First-principles data

| crystal | space group | system | method | remark | result |
|---|---|---|---|---|---|
| monoclinic Au3Ag2In2Sn3 | Pm | - | optB88-vdW | - | density of states within about 0.2 eV of the Fermi level 0.393 states/eV per atom |
| cubic Cd3In | Pm-3m | - | r2SCAN meta-GGA | - | density of states within about 0.2 eV of the Fermi level 0.315 states/eV per atom; mean Fermi velocity 14.24 10⁵ m/s; elastic constant C11 80.54 GPa; elastic constant C12 35.09 GPa; elastic constant C44 -1.46 GPa |
| Cd2GeZnS4 | Amm2 | at 6 GPa | r2SCAN+D3(BJ) | - | density of states within about 0.2 eV of the Fermi level 0.092 states/eV per atom |
| orthorhombic InSbO2S2 | Cmmm | - | SCAN | doubtful | density of states within about 0.2 eV of the Fermi level 0.023 states/eV per atom |
| monoclinic RuRh | C2/m | - | DFT (PBE) | - | density of states within about 0.2 eV of the Fermi level 1.135 states/eV per atom; mean Fermi velocity 5.111 10⁵ m/s |
| tetragonal Fe5Pt3Ni2 | P4/mmm | - | revPBE | - | density of states within about 0.2 eV of the Fermi level 0.697 states/eV per atom; spin polarisation near the Fermi level -52.12 %; largest spin moment on one atom 2.906 μB |
| rhombohedral TaHfC2 | R-3m | on the lattice of TaNbC2 | TPSS | - | density of states within about 0.2 eV of the Fermi level 0.258 states/eV per atom; mean Fermi velocity 7.870 10⁵ m/s |
| cubic Nb3WC4 | Pm-3m | - | DFT-LDA | doubtful | density of states within about 0.2 eV of the Fermi level 0.385 states/eV per atom |
| trigonal In2NSb | P3m1 | - | DFT-LDA | - | density of states within about 0.2 eV of the Fermi level 0.369 states/eV per atom; mean Fermi velocity 4.847 10⁵ m/s |
| tetragonal MoW2 | I4/mmm | - | DFT (PBE) | - | density of states within about 0.2 eV of the Fermi level 0.516 states/eV per atom; mean Fermi velocity 7.298 10⁵ m/s |
| GdRu2Ge2 | I4/mmm | -1% biaxial strain in the (001) plane | r2SCAN+rVV10 | - | density of states within about 0.2 eV of the Fermi level 0.547 states/eV per atom; spin polarisation near the Fermi level -4.17 %; largest spin moment on one atom 6.833 μB |
| monoclinic GaAsS2Se2 | Pm | on the lattice of GaVS2Se2 | PBE+D3(BJ) | - | density of states within about 0.2 eV of the Fermi level 0.470 states/eV per atom |
| TaC | Fm-3m | on the lattice of ZrC | DFT (PBEsol) | - | density of states within about 0.2 eV of the Fermi level 0.373 states/eV per atom; mean Fermi velocity 8.473 10⁵ m/s |
| rhombohedral Li2Si | R-3m | -3% uniaxial strain along [0001] | LDA (VWN) | - | density of states within about 0.2 eV of the Fermi level 0.196 states/eV per atom |
| cubic AgSb3 | Pm-3m | - | DFT (PBE) | doubtful: the k-mesh, or the interpolation on it, may be too coarse | density of states within about 0.2 eV of the Fermi level 0.619 states/eV per atom; mean Fermi velocity 6.929 10⁵ m/s |
| Cu3Au-type TaIr3 | - | - | WC | - | density of states within about 0.2 eV of the Fermi level 0.378 states/eV per atom; mean Fermi velocity 5.895 10⁵ m/s |
| orthorhombic Ag3Sb | Pmm2 | +1.5% biaxial strain in the (001) plane | DFT (PBEsol) | - | density of states within about 0.2 eV of the Fermi level 0.285 states/eV per atom; mean Fermi velocity 9.598 10⁵ m/s; energy relative to the unstrained cell 2.495 meV/atom; mean in-plane stress, positive in tension 1.422 GPa |
| tetragonal Sr2TiMnO6 | P4/mmm | +1.2% uniaxial strain along [110] | DFT (PBEsol) | not the ground state; doubtful | density of states within about 0.2 eV of the Fermi level 0.107 states/eV per atom; spin polarisation near the Fermi level 97.06 % |
| NbWTe4 | - | atomically thin sheet | PBE+SOC | - | density of states within about 0.2 eV of the Fermi level 0.643 states/eV per atom |
| orthorhombic HfTiN2 | Pmmn | - | WC | - | density of states within about 0.2 eV of the Fermi level 0.370 states/eV per atom |
| trigonal SrCd2Si2 | P-3m1 | on the lattice of SrAl2Si2 | r2SCAN meta-GGA | - | density of states within about 0.2 eV of the Fermi level 0.554 states/eV per atom |
| orthorhombic ZrMoSi2 | Pmmm | - | DFT (PBE) | - | density of states within about 0.2 eV of the Fermi level 0.596 states/eV per atom; mean Fermi velocity 4.966 10⁵ m/s |
| rhombohedral WMoN | R3m | at 4.5 GPa | DFT (PBE) | - | density of states within about 0.2 eV of the Fermi level 0.543 states/eV per atom; mean Fermi velocity 4.053 10⁵ m/s |
| hexagonal In2SbF | P-6m2 | - | rev-vdW-DF2 | - | density of states within about 0.2 eV of the Fermi level 0.413 states/eV per atom |
| orthorhombic W2Ti2Si3Ge | Pmm2 | - | DFT (PBE) | - | density of states within about 0.2 eV of the Fermi level 0.404 states/eV per atom |
| orthorhombic PdCoB2 | Pmn21 | - | DFT-LDA | - | density of states within about 0.2 eV of the Fermi level 0.458 states/eV per atom |
| tetragonal NiRh2 | I4/mmm | on the lattice of NiCu2 | WC | - | density of states within about 0.2 eV of the Fermi level 1.408 states/eV per atom; mean Fermi velocity 4.054 10⁵ m/s |
| CsCl-type SrCd | - | - | r2SCAN meta-GGA | - | density of states within about 0.2 eV of the Fermi level 0.686 states/eV per atom; mean Fermi velocity 6.313 10⁵ m/s |
| orthorhombic AuIn4 | Ccce | +2% biaxial strain in the (010) plane | vdW-DF2 | - | density of states within about 0.2 eV of the Fermi level 0.510 states/eV per atom; mean in-plane stress, positive in tension 0.636 GPa |
| cubic BaSrCr2O6 | Fm-3m | - | DFT (PBE) | not the ground state | density of states within about 0.2 eV of the Fermi level 0.686 states/eV per atom; spin polarisation near the Fermi level 98.95 %; largest spin moment on one atom 1.805 μB |
| cubic MgLu2In | Fm-3m | - | vdW-DF-cx | - | density of states within about 0.2 eV of the Fermi level 0.680 states/eV per atom; mean Fermi velocity 3.622 10⁵ m/s |
| trigonal Zr4Al2CN | P-3m1 | on the lattice of Ti4Al2CN | vdW-DF-C09 | - | density of states within about 0.2 eV of the Fermi level 0.442 states/eV per atom |